Relaxed structures from a DFT study of a neutral B atom on In's site in clean InP(001)-2×4 with mixed dimers

They can include metastable forms and reference structures, such as a clean host or a free molecule. Learned potentials proposed many of the starting structures, and made any amorphous part.

A slab (BH24In81P82), relaxed in r2SCAN+rVV10 with the first 56 atoms held:
188
Lattice="16.6476 0 0 0 16.6476 0 0 0 27.5" pbc="T T F"
H 0.994 0 6
H 3.168 0 6
H 7.33 0 6
H 9.317 0 6
H 11.492 0 6
H 15.654 0 6
H 3.168 4.162 6
H 5.155 4.162 6
H 7.33 4.162 6
H 11.492 4.162 6
H 13.479 4.162 6
H 15.654 4.162 6
H 0.994 8.324 6
H 3.168 8.324 6
H 7.33 8.324 6
H 9.317 8.324 6
H 11.492 8.324 6
H 15.654 8.324 6
H 3.168 12.486 6
H 5.155 12.486 6
H 7.33 12.486 6
H 11.492 12.486 6
H 13.479 12.486 6
H 15.654 12.486 6
P 2.081 0 6.929
P 6.243 0 6.929
P 10.405 0 6.929
P 14.567 0 6.929
P 2.081 4.162 6.929
P 6.243 4.162 6.929
P 10.405 4.162 6.929
P 14.567 4.162 6.929
P 2.081 8.324 6.929
P 6.243 8.324 6.929
P 10.405 8.324 6.929
P 14.567 8.324 6.929
P 2.081 12.486 6.929
P 6.243 12.486 6.929
P 10.405 12.486 6.929
P 14.567 12.486 6.929
In 2.081 2.081 8.4
In 6.243 2.081 8.4
In 10.405 2.081 8.4
In 14.567 2.081 8.4
In 2.081 6.243 8.4
In 6.243 6.243 8.4
In 10.405 6.243 8.4
In 14.567 6.243 8.4
In 2.081 10.405 8.4
In 6.243 10.405 8.4
In 10.405 10.405 8.4
In 14.567 10.405 8.4
In 2.081 14.567 8.4
In 6.243 14.567 8.4
In 10.405 14.567 8.4
In 14.567 14.567 8.4
P 4.176 2.041 9.875
P 12.513 2.043 9.876
P 0.02 2.103 9.864
P 8.344 2.107 9.863
P 0.02 6.219 9.861
P 8.344 6.219 9.862
P 4.178 6.284 9.876
P 12.511 6.284 9.877
P 0.02 10.433 9.863
P 4.181 10.355 9.888
P 8.344 10.43 9.87
P 12.508 10.357 9.888
P 0.02 14.535 9.858
P 8.344 14.543 9.868
P 4.182 14.613 9.887
P 12.507 14.613 9.887
In 8.369 0.002 11.316
In 0.095 4.163 11.344
In 4.183 4.162 11.299
In 12.555 4.163 11.3
In 0.045 8.326 11.306
In 8.369 8.321 11.317
In 4.183 12.484 11.308
In 12.554 12.485 11.309
In 0.045 16.638 11.305
In 4.259 0.014 11.418
In 12.575 0.015 11.418
In 8.418 4.164 11.35
In 4.261 8.309 11.424
In 12.573 8.31 11.423
In 0.095 12.487 11.352
In 8.419 12.488 11.359
P 6.287 4.162 12.74
P 10.434 0.049 12.828
P 2.136 4.167 12.827
P 10.499 4.162 12.786
P 14.651 4.168 12.782
P 2.109 8.325 12.818
P 10.431 8.284 12.835
P 2.132 12.491 12.839
P 6.287 12.484 12.757
P 10.498 12.484 12.803
P 14.655 12.492 12.795
P 2.11 16.626 12.815
P 6.352 0.048 12.872
P 6.355 8.284 12.878
P 14.676 8.326 12.861
P 14.675 16.628 12.858
In 6.299 14.55 14.242
In 10.48 14.577 14.244
In 2.092 2.074 14.268
In 10.4 2.144 14.319
In 14.686 2.101 14.267
In 6.376 2.17 14.317
In 2.089 6.243 14.3
In 6.358 6.157 14.312
In 10.419 6.183 14.314
In 14.689 6.218 14.299
In 2.081 10.408 14.299
In 6.33 10.427 14.259
In 10.449 10.401 14.261
In 14.697 10.436 14.299
In 14.696 14.534 14.327
In 2.083 14.559 14.327
P 4.212 2.082 15.653
P 12.567 2.081 15.653
P 4.212 6.242 15.684
P 12.568 6.243 15.684
P 4.208 10.448 15.68
P 8.389 10.397 15.743
P 12.572 10.447 15.681
P 4.208 14.527 15.713
P 12.573 14.528 15.713
P 8.389 14.601 15.675
P 0.065 2.074 15.827
P 8.387 2.464 15.914
P 8.388 5.866 15.876
P 0.065 6.237 15.874
P 0.066 10.407 15.884
P 0.066 14.557 15.922
In 4.197 0.002 17.091
In 12.596 0.003 17.092
In 8.386 0.11 17.067
In 4.392 4.147 17.11
In 12.377 4.147 17.107
B 8.391 4.189 17.084
In 8.387 8.178 17.067
In 4.189 8.357 17.088
In 12.605 8.357 17.089
In 4.244 12.468 17.223
In 8.393 12.541 17.207
In 12.525 12.469 17.222
In 0.071 4.133 17.344
In 0.063 0.036 17.386
In 0.063 8.319 17.392
In 0.07 12.463 17.431
P 6.729 4.194 18.284
P 10.047 4.194 18.288
P 6.3 8.278 18.48
P 10.483 8.28 18.469
P 6.305 16.574 18.487
P 10.478 16.575 18.477
P 2.28 4.095 18.742
P 14.497 4.094 18.731
P 6.347 12.534 18.715
P 10.431 12.535 18.722
P 2.231 0.077 18.827
P 14.552 0.076 18.837
P 2.232 8.353 18.829
P 14.551 8.35 18.84
P 2.223 12.425 18.893
P 14.555 12.423 18.883
In 3.349 6.203 19.676
In 13.429 6.197 19.675
In 3.556 2.116 19.846
In 6.554 2.102 19.818
In 10.228 2.099 19.816
In 13.225 2.118 19.845
In 3.257 14.592 19.809
In 13.523 14.587 19.81
In 6.189 6.145 20.024
In 10.588 6.15 20.018
In 6.494 10.32 20.011
In 10.291 10.316 20.01
In 3.479 10.365 19.994
In 13.302 10.367 19.991
In 6.072 14.633 20.278
In 10.709 14.639 20.275
In 8.389 7.388 21.24
In 8.389 15.878 21.287
P 8.391 1.769 21.563
P 8.392 9.911 21.678

A slab (BH24In81P82), relaxed in r2SCAN+rVV10 with the first 56 atoms held:
188
Lattice="16.6476 0 0 0 16.6476 0 0 0 27.5" pbc="T T F"
H 0.994 0 6
H 3.168 0 6
H 7.33 0 6
H 9.317 0 6
H 11.492 0 6
H 15.654 0 6
H 3.168 4.162 6
H 5.155 4.162 6
H 7.33 4.162 6
H 11.492 4.162 6
H 13.479 4.162 6
H 15.654 4.162 6
H 0.994 8.324 6
H 3.168 8.324 6
H 7.33 8.324 6
H 9.317 8.324 6
H 11.492 8.324 6
H 15.654 8.324 6
H 3.168 12.486 6
H 5.155 12.486 6
H 7.33 12.486 6
H 11.492 12.486 6
H 13.479 12.486 6
H 15.654 12.486 6
P 2.081 0 6.929
P 6.243 0 6.929
P 10.405 0 6.929
P 14.567 0 6.929
P 2.081 4.162 6.929
P 6.243 4.162 6.929
P 10.405 4.162 6.929
P 14.567 4.162 6.929
P 2.081 8.324 6.929
P 6.243 8.324 6.929
P 10.405 8.324 6.929
P 14.567 8.324 6.929
P 2.081 12.486 6.929
P 6.243 12.486 6.929
P 10.405 12.486 6.929
P 14.567 12.486 6.929
In 2.081 2.081 8.4
In 6.243 2.081 8.4
In 10.405 2.081 8.4
In 14.567 2.081 8.4
In 2.081 6.243 8.4
In 6.243 6.243 8.4
In 10.405 6.243 8.4
In 14.567 6.243 8.4
In 2.081 10.405 8.4
In 6.243 10.405 8.4
In 10.405 10.405 8.4
In 14.567 10.405 8.4
In 2.081 14.567 8.4
In 6.243 14.567 8.4
In 10.405 14.567 8.4
In 14.567 14.567 8.4
P 4.174 2.05 9.878
P 12.513 2.043 9.87
P 0.028 2.12 9.881
P 8.338 2.122 9.88
P 0.021 6.213 9.864
P 8.343 6.21 9.865
P 4.176 6.276 9.871
P 12.512 6.279 9.871
P 0.021 10.433 9.867
P 4.174 10.373 9.869
P 8.343 10.439 9.866
P 12.514 10.37 9.87
P 0.027 14.523 9.879
P 8.337 14.526 9.879
P 4.176 14.599 9.88
P 12.511 14.605 9.871
In 8.354 -0.001 11.309
In 4.183 4.166 11.317
In 12.555 4.159 11.299
In 0.041 8.321 11.305
In 8.376 8.323 11.295
In 4.182 12.481 11.317
In 12.553 12.487 11.3
In 0.051 16.643 11.309
In 4.228 0.002 11.392
In 12.602 0.001 11.387
In 0.125 4.181 11.384
In 8.393 4.178 11.391
In 4.233 8.326 11.38
In 12.605 8.325 11.383
In 0.123 12.466 11.387
In 8.391 12.473 11.393
P 6.306 0.007 12.838
P 10.462 0.004 12.767
P 6.256 4.204 12.805
P 10.503 4.158 12.796
P 14.65 4.163 12.784
P 2.108 8.317 12.803
P 6.327 8.332 12.798
P 10.47 8.33 12.77
P 6.253 12.439 12.807
P 10.501 12.482 12.798
P 14.647 12.493 12.788
P 2.11 16.639 12.832
P 2.17 4.217 12.893
P 14.674 8.315 12.859
P 2.169 12.439 12.894
P 14.677 16.64 12.858
In 10.499 6.249 14.234
In 10.488 14.573 14.237
In 2.096 2.092 14.294
In 6.301 2.12 14.268
In 10.461 2.075 14.25
In 14.685 2.105 14.285
In 14.686 6.209 14.303
In 6.239 6.288 14.297
In 6.266 10.365 14.318
In 10.465 10.401 14.255
In 14.677 10.432 14.281
In 6.266 14.534 14.251
In 14.682 14.54 14.312
In 2.094 14.551 14.321
In 2.162 6.314 14.385
In 2.166 10.333 14.364
P 8.391 6.215 15.636
P 8.384 14.554 15.649
P 8.391 2.117 15.718
P 12.57 2.094 15.686
P 4.198 2.168 15.716
P 12.577 6.206 15.718
P 12.569 10.421 15.699
P 8.389 10.455 15.712
P 4.193 14.479 15.746
P 12.568 14.547 15.716
P 0.061 2.089 15.849
P 0.064 10.436 15.822
P 0.067 6.211 15.862
P 4.231 6.601 15.898
P 4.231 10.046 15.881
P 0.057 14.556 15.887
B 4.241 8.338 17.023
In 4.183 0.016 17.11
In 12.6 0.013 17.123
In 8.262 8.302 17.056
In 12.585 8.323 17.115
In 8.386 16.628 17.103
In 12.531 4.128 17.204
In 8.402 4.21 17.188
In 4.229 4.295 17.167
In 4.217 12.318 17.174
In 8.38 12.543 17.194
In 12.524 12.474 17.201
In 0.177 8.342 17.275
In 0.053 0.016 17.362
In 0.064 4.14 17.391
In 0.049 12.468 17.39
P 5.932 8.272 18.189
P 2.616 8.384 18.276
P 10.406 8.242 18.476
P 6.288 16.577 18.521
P 10.486 16.579 18.526
P 6.331 4.207 18.645
P 10.442 4.206 18.701
P 6.308 12.522 18.657
P 10.431 12.558 18.691
P 2.196 0.063 18.815
P 14.572 0.058 18.837
P 2.205 4.148 18.85
P 14.655 8.387 18.787
P 2.187 12.396 18.849
P 14.565 4.087 18.857
P 14.551 12.422 18.859
In 3.286 6.319 19.678
In 13.592 6.275 19.753
In 6.394 10.253 19.841
In 3.218 14.558 19.761
In 13.535 14.576 19.808
In 3.46 10.328 19.874
In 10.276 10.336 19.937
In 6.443 2.022 19.994
In 10.275 2.008 20.006
In 3.449 2.095 19.951
In 13.303 2.058 20.011
In 13.32 10.352 19.958
In 6.068 6.375 20.069
In 10.787 6.288 20.256
In 6.018 14.584 20.257
In 10.724 14.617 20.295
In 8.418 7.448 21.176
In 8.354 15.767 21.304
P 8.294 9.962 21.512
P 8.355 1.658 21.658

A slab (BH24In81P82), relaxed in r2SCAN+rVV10 with the first 56 atoms held:
188
Lattice="16.6476 0 0 0 16.6476 0 0 0 27.5" pbc="T T F"
H 0.994 0 6
H 3.168 0 6
H 7.33 0 6
H 9.317 0 6
H 11.492 0 6
H 15.654 0 6
H 3.168 4.162 6
H 5.155 4.162 6
H 7.33 4.162 6
H 11.492 4.162 6
H 13.479 4.162 6
H 15.654 4.162 6
H 0.994 8.324 6
H 3.168 8.324 6
H 7.33 8.324 6
H 9.317 8.324 6
H 11.492 8.324 6
H 15.654 8.324 6
H 3.168 12.486 6
H 5.155 12.486 6
H 7.33 12.486 6
H 11.492 12.486 6
H 13.479 12.486 6
H 15.654 12.486 6
P 2.081 0 6.929
P 6.243 0 6.929
P 10.405 0 6.929
P 14.567 0 6.929
P 2.081 4.162 6.929
P 6.243 4.162 6.929
P 10.405 4.162 6.929
P 14.567 4.162 6.929
P 2.081 8.324 6.929
P 6.243 8.324 6.929
P 10.405 8.324 6.929
P 14.567 8.324 6.929
P 2.081 12.486 6.929
P 6.243 12.486 6.929
P 10.405 12.486 6.929
P 14.567 12.486 6.929
In 2.081 2.081 8.4
In 6.243 2.081 8.4
In 10.405 2.081 8.4
In 14.567 2.081 8.4
In 2.081 6.243 8.4
In 6.243 6.243 8.4
In 10.405 6.243 8.4
In 14.567 6.243 8.4
In 2.081 10.405 8.4
In 6.243 10.405 8.4
In 10.405 10.405 8.4
In 14.567 10.405 8.4
In 2.081 14.567 8.4
In 6.243 14.567 8.4
In 10.405 14.567 8.4
In 14.567 14.567 8.4
P 4.174 2.038 9.87
P 12.514 2.043 9.87
P 0.022 2.1 9.869
P 8.343 2.107 9.868
P 0.022 6.22 9.866
P 8.343 6.218 9.866
P 4.176 6.285 9.871
P 12.512 6.283 9.871
P 0.028 10.415 9.881
P 4.174 10.365 9.878
P 8.338 10.425 9.879
P 12.514 10.373 9.869
P 8.338 14.548 9.879
P 0.028 14.554 9.879
P 4.176 14.605 9.88
P 12.512 14.599 9.87
In 0.075 0.012 11.348
In 8.342 0.012 11.337
In 0.096 4.161 11.346
In 4.187 4.16 11.291
In 12.559 4.162 11.295
In 0.074 8.306 11.346
In 8.344 8.311 11.336
In 4.178 12.484 11.31
In 12.552 12.485 11.305
In 4.231 0.002 11.402
In 8.426 4.164 11.355
In 4.231 8.323 11.402
In 12.606 8.331 11.382
In 0.099 12.486 11.353
In 8.401 12.488 11.369
In 12.606 16.643 11.381
P 6.289 4.158 12.732
P 2.143 4.163 12.819
P 10.512 4.16 12.79
P 14.649 4.168 12.782
P 10.468 8.339 12.77
P 2.137 12.488 12.85
P 6.268 12.481 12.776
P 10.496 12.484 12.794
P 14.646 12.491 12.788
P 10.468 16.646 12.77
P 2.143 0.035 12.883
P 6.29 0.046 12.876
P 2.141 8.27 12.882
P 6.291 8.289 12.873
P 14.676 8.328 12.863
P 14.674 16.63 12.863
In 10.478 2.076 14.24
In 10.509 6.253 14.224
In 10.485 14.567 14.241
In 14.688 2.104 14.271
In 6.271 2.17 14.315
In 6.242 6.157 14.295
In 14.692 6.219 14.298
In 2.094 10.396 14.304
In 6.297 10.417 14.275
In 10.456 10.41 14.258
In 14.677 10.439 14.297
In 14.675 14.529 14.321
In 2.09 14.567 14.329
In 6.264 14.555 14.257
In 2.172 2.148 14.365
In 2.166 6.166 14.385
P 8.4 6.241 15.619
P 8.403 2.11 15.692
P 12.58 2.099 15.685
P 12.585 6.234 15.711
P 4.195 10.358 15.728
P 12.561 10.442 15.701
P 8.386 10.458 15.728
P 8.382 14.533 15.655
P 12.561 14.533 15.728
P 0.069 2.07 15.819
P 4.19 14.601 15.754
P 4.239 2.46 15.886
P 4.235 5.857 15.901
P 0.072 6.243 15.86
P 0.056 10.424 15.858
P 0.052 14.541 15.895
In 12.596 0.011 17.113
In 4.17 0.159 17.09
B 4.254 4.146 17.074
In 8.289 4.215 17.127
In 4.18 8.183 17.089
In 8.393 8.305 17.084
In 12.6 8.35 17.118
In 8.38 16.626 17.078
In 12.528 4.152 17.18
In 4.229 12.462 17.213
In 8.383 12.538 17.228
In 12.504 12.47 17.237
In 0.039 0.012 17.35
In 0.191 4.136 17.311
In 0.053 8.339 17.349
In 0.044 12.464 17.421
P 2.632 4.103 18.325
P 5.981 4.185 18.28
P 6.288 8.245 18.486
P 10.486 8.252 18.52
P 6.273 16.576 18.481
P 10.477 16.583 18.507
P 10.372 4.238 18.623
P 6.324 12.525 18.715
P 2.175 0.093 18.802
P 14.564 0.059 18.831
P 14.647 4.091 18.806
P 2.188 8.332 18.803
P 14.577 8.397 18.827
P 10.415 12.543 18.753
P 2.198 12.421 18.875
P 14.538 12.426 18.888
In 3.301 6.203 19.687
In 13.599 6.225 19.741
In 6.409 2.101 19.825
In 3.209 14.608 19.763
In 13.515 14.588 19.824
In 3.477 2.116 19.863
In 10.284 2.052 19.927
In 13.324 2.1 19.953
In 3.435 10.343 19.953
In 6.423 10.302 20.004
In 10.249 10.312 20.018
In 13.289 10.379 20.026
In 6.089 6.145 20.084
In 10.796 6.251 20.244
In 6.009 14.629 20.261
In 10.693 14.655 20.313
In 8.403 7.33 21.214
In 8.32 15.89 21.266
P 8.307 1.801 21.527
P 8.329 9.86 21.654

A slab (BH24In81P82), relaxed in r2SCAN+rVV10 with the first 56 atoms held:
188
Lattice="16.6476 0 0 0 16.6476 0 0 0 27.5" pbc="T T F"
H 0.994 0 6
H 3.168 0 6
H 7.33 0 6
H 9.317 0 6
H 11.492 0 6
H 15.654 0 6
H 3.168 4.162 6
H 5.155 4.162 6
H 7.33 4.162 6
H 11.492 4.162 6
H 13.479 4.162 6
H 15.654 4.162 6
H 0.994 8.324 6
H 3.168 8.324 6
H 7.33 8.324 6
H 9.317 8.324 6
H 11.492 8.324 6
H 15.654 8.324 6
H 3.168 12.486 6
H 5.155 12.486 6
H 7.33 12.486 6
H 11.492 12.486 6
H 13.479 12.486 6
H 15.654 12.486 6
P 2.081 0 6.929
P 6.243 0 6.929
P 10.405 0 6.929
P 14.567 0 6.929
P 2.081 4.162 6.929
P 6.243 4.162 6.929
P 10.405 4.162 6.929
P 14.567 4.162 6.929
P 2.081 8.324 6.929
P 6.243 8.324 6.929
P 10.405 8.324 6.929
P 14.567 8.324 6.929
P 2.081 12.486 6.929
P 6.243 12.486 6.929
P 10.405 12.486 6.929
P 14.567 12.486 6.929
In 2.081 2.081 8.4
In 6.243 2.081 8.4
In 10.405 2.081 8.4
In 14.567 2.081 8.4
In 2.081 6.243 8.4
In 6.243 6.243 8.4
In 10.405 6.243 8.4
In 14.567 6.243 8.4
In 2.081 10.405 8.4
In 6.243 10.405 8.4
In 10.405 10.405 8.4
In 14.567 10.405 8.4
In 2.081 14.567 8.4
In 6.243 14.567 8.4
In 10.405 14.567 8.4
In 14.567 14.567 8.4
P 0.021 2.109 9.871
P 4.17 2.053 9.884
P 8.344 2.106 9.863
P 12.519 2.055 9.886
P 0.02 6.211 9.861
P 8.344 6.214 9.864
P 4.176 6.277 9.876
P 12.513 6.276 9.877
P 0.02 10.434 9.864
P 4.174 10.372 9.874
P 8.344 10.437 9.865
P 12.515 10.374 9.875
P 0.02 14.534 9.868
P 8.344 14.543 9.862
P 4.172 14.591 9.888
P 12.519 14.59 9.89
In 8.369 -0.001 11.311
In 4.159 4.172 11.331
In 12.581 4.173 11.333
In 0.045 8.32 11.3
In 8.368 8.325 11.302
In 4.158 12.47 11.337
In 12.584 12.471 11.34
In 0.045 16.643 11.31
In 4.23 0.001 11.395
In 12.606 0.001 11.393
In 0.095 4.165 11.362
In 8.419 4.16 11.355
In 4.235 8.327 11.386
In 12.6 8.327 11.383
In 0.095 12.483 11.364
In 8.42 12.494 11.356
P 6.284 4.15 12.748
P 6.323 0.007 12.829
P 10.464 0.007 12.783
P 10.502 4.151 12.795
P 14.677 4.208 12.84
P 2.109 8.314 12.806
P 6.323 8.334 12.82
P 10.463 8.334 12.774
P 14.676 8.316 12.848
P 14.682 12.442 12.848
P 6.285 12.493 12.751
P 10.502 12.494 12.798
P 2.105 16.636 12.827
P 2.111 4.207 12.882
P 2.107 12.442 12.889
P 14.681 16.638 12.87
In 6.287 6.216 14.224
In 10.494 6.244 14.224
In 6.321 10.44 14.248
In 10.459 10.413 14.248
In 2.08 2.087 14.29
In 6.323 2.107 14.268
In 10.456 2.08 14.268
In 14.7 2.113 14.291
In 6.291 14.547 14.253
In 14.699 14.529 14.32
In 2.082 14.552 14.319
In 10.49 14.575 14.253
In 2.039 6.299 14.374
In 14.744 6.275 14.375
In 2.029 10.335 14.359
In 14.754 10.361 14.361
P 8.39 6.21 15.641
P 4.204 2.096 15.682
P 12.576 2.096 15.683
P 4.205 6.201 15.691
P 12.577 6.202 15.691
P 4.203 10.452 15.662
P 8.391 10.464 15.728
P 12.578 10.451 15.662
P 4.204 14.547 15.719
P 8.39 14.55 15.684
P 12.577 14.549 15.719
P 8.39 2.134 15.754
P 0.067 2.151 15.867
P 0.068 14.487 15.901
P 0.068 6.565 16.061
P 0.068 10.046 16.054
In 4.074 8.344 17.035
In 12.72 8.343 17.034
In 4.19 0.017 17.12
In 12.605 0.018 17.122
In 8.387 8.298 17.065
In 8.388 16.635 17.13
In 4.224 4.135 17.194
In 12.547 4.136 17.192
In 8.395 4.234 17.237
B 0.066 8.298 17.191
In 4.217 12.471 17.203
In 8.395 12.539 17.239
In 12.554 12.472 17.201
In 0.065 0.012 17.345
In 0.071 4.271 17.382
In 0.072 12.331 17.384
P 6.228 8.264 18.429
P 10.556 8.264 18.419
P 1.786 8.362 18.42
P 15.001 8.361 18.426
P 10.499 16.588 18.541
P 6.286 16.587 18.551
P 6.307 4.231 18.699
P 10.474 4.231 18.707
P 6.306 12.553 18.711
P 10.475 12.553 18.718
P 2.2 0.067 18.813
P 14.587 0.065 18.823
P 2.195 4.095 18.837
P 14.585 4.094 18.827
P 2.19 12.433 18.841
P 14.591 12.433 18.829
In 3.026 6.391 19.602
In 13.758 6.387 19.601
In 3.232 10.209 19.829
In 13.551 10.212 19.824
In 3.21 14.581 19.797
In 13.573 14.576 19.798
In 6.5 10.311 19.89
In 10.291 10.305 19.889
In 6.478 2.035 20.012
In 10.306 2.031 20.011
In 3.447 2.071 20.001
In 13.336 2.073 20
In 5.91 6.351 20.207
In 10.874 6.356 20.205
In 6.022 14.622 20.315
In 10.761 14.628 20.313
In 8.392 7.369 21.233
In 8.391 15.781 21.33
P 8.394 9.92 21.552
P 8.392 1.673 21.672

A slab (BH24In81P82), relaxed in r2SCAN+rVV10 with the first 56 atoms held:
188
Lattice="16.6476 0 0 0 16.6476 0 0 0 27.5" pbc="T T F"
H 0.994 0 6
H 3.168 0 6
H 7.33 0 6
H 9.317 0 6
H 11.492 0 6
H 15.654 0 6
H 3.168 4.162 6
H 5.155 4.162 6
H 7.33 4.162 6
H 11.492 4.162 6
H 13.479 4.162 6
H 15.654 4.162 6
H 0.994 8.324 6
H 3.168 8.324 6
H 7.33 8.324 6
H 9.317 8.324 6
H 11.492 8.324 6
H 15.654 8.324 6
H 3.168 12.486 6
H 5.155 12.486 6
H 7.33 12.486 6
H 11.492 12.486 6
H 13.479 12.486 6
H 15.654 12.486 6
P 2.081 0 6.929
P 6.243 0 6.929
P 10.405 0 6.929
P 14.567 0 6.929
P 2.081 4.162 6.929
P 6.243 4.162 6.929
P 10.405 4.162 6.929
P 14.567 4.162 6.929
P 2.081 8.324 6.929
P 6.243 8.324 6.929
P 10.405 8.324 6.929
P 14.567 8.324 6.929
P 2.081 12.486 6.929
P 6.243 12.486 6.929
P 10.405 12.486 6.929
P 14.567 12.486 6.929
In 2.081 2.081 8.4
In 6.243 2.081 8.4
In 10.405 2.081 8.4
In 14.567 2.081 8.4
In 2.081 6.243 8.4
In 6.243 6.243 8.4
In 10.405 6.243 8.4
In 14.567 6.243 8.4
In 2.081 10.405 8.4
In 6.243 10.405 8.4
In 10.405 10.405 8.4
In 14.567 10.405 8.4
In 2.081 14.567 8.4
In 6.243 14.567 8.4
In 10.405 14.567 8.4
In 14.567 14.567 8.4
P 12.513 2.044 9.869
P 0.021 2.103 9.861
P 4.195 2.104 9.907
P 8.326 2.161 9.896
P 0.02 6.217 9.857
P 8.342 6.212 9.854
P 4.177 6.282 9.864
P 12.511 6.28 9.868
P 4.193 10.322 9.902
P 0.021 10.431 9.861
P 8.329 10.382 9.896
P 12.513 10.369 9.868
P 0.02 14.538 9.856
P 8.341 14.535 9.864
P 4.178 14.605 9.874
P 12.512 14.602 9.867
In 8.356 0.016 11.288
In 0.103 4.164 11.34
In 12.549 4.164 11.295
In 0.051 8.32 11.301
In 0.098 12.486 11.345
In 4.19 12.469 11.291
In 8.408 12.468 11.346
In 12.554 12.486 11.297
In 0.048 16.641 11.302
In 4.238 0.022 11.373
In 12.602 -0.001 11.379
In 4.253 4.231 11.38
In 8.356 4.225 11.428
In 4.292 8.266 11.449
In 8.308 8.259 11.372
In 12.598 8.324 11.38
P 10.46 0.003 12.751
P 6.318 0.067 12.816
P 2.147 4.157 12.817
P 10.493 4.154 12.782
P 14.651 4.159 12.768
P 2.121 8.326 12.8
P 10.455 8.339 12.758
P 14.677 8.325 12.845
P 6.282 12.416 12.75
P 2.141 12.491 12.821
P 10.497 12.484 12.779
P 14.649 12.495 12.775
P 2.112 16.634 12.804
P 14.677 16.633 12.848
P 6.293 4.531 12.978
P 6.315 7.965 13.024
In 10.461 2.073 14.232
In 6.319 2.233 14.218
B 6.304 6.233 14.172
In 10.345 6.25 14.197
In 6.318 10.296 14.22
In 10.458 10.409 14.239
In 6.281 14.543 14.199
In 10.488 14.572 14.217
In 2.094 2.075 14.271
In 14.686 2.101 14.265
In 2.247 6.241 14.264
In 14.693 6.213 14.277
In 2.097 10.407 14.276
In 14.686 10.438 14.271
In 14.689 14.536 14.304
In 2.084 14.561 14.303
P 8.005 6.23 15.344
P 4.605 6.223 15.376
P 4.22 2.1 15.649
P 12.512 6.219 15.629
P 8.379 14.546 15.619
P 8.384 2.124 15.686
P 12.571 2.094 15.66
P 4.223 10.425 15.657
P 8.379 10.441 15.692
P 12.569 10.433 15.667
P 4.207 14.538 15.691
P 12.569 14.542 15.695
P 0.063 2.083 15.825
P 0.144 6.227 15.799
P 0.064 10.423 15.829
P 0.061 14.549 15.883
In 4.315 8.255 16.95
In 4.356 4.226 17.029
In 8.309 4.292 17.039
In 8.304 8.23 16.951
In 4.196 0.015 17.082
In 12.595 0.011 17.093
In 12.517 4.162 17.132
In 12.585 8.317 17.051
In 8.371 16.627 17.063
In 4.248 12.463 17.179
In 8.375 12.537 17.172
In 12.521 12.472 17.182
In 0.055 0.018 17.349
In 0.082 4.161 17.328
In 0.077 8.317 17.289
In 0.066 12.46 17.393
P 10.423 8.206 18.374
P 10.376 4.252 18.55
P 6.31 8.233 18.502
P 6.29 16.577 18.502
P 10.474 16.579 18.48
P 6.352 4.231 18.645
P 2.29 8.336 18.621
P 2.299 4.147 18.667
P 6.336 12.539 18.682
P 10.424 12.532 18.668
P 2.206 0.069 18.789
P 14.565 0.062 18.816
P 14.565 4.114 18.78
P 14.582 8.36 18.751
P 2.219 12.413 18.843
P 14.55 12.419 18.846
In 13.526 6.25 19.733
In 3.264 6.257 19.732
In 3.232 14.583 19.775
In 13.526 14.578 19.783
In 3.478 2.11 19.877
In 10.26 2.057 19.894
In 13.285 2.097 19.906
In 3.48 10.329 19.888
In 10.272 10.283 19.893
In 13.291 10.346 19.901
In 6.465 2.031 19.954
In 6.475 10.325 19.971
In 10.707 6.28 20.165
In 6.052 6.269 20.27
In 6.041 14.614 20.268
In 10.712 14.613 20.251
In 8.399 7.441 21.275
In 8.382 15.81 21.287
P 8.387 1.703 21.606
P 8.403 9.974 21.614
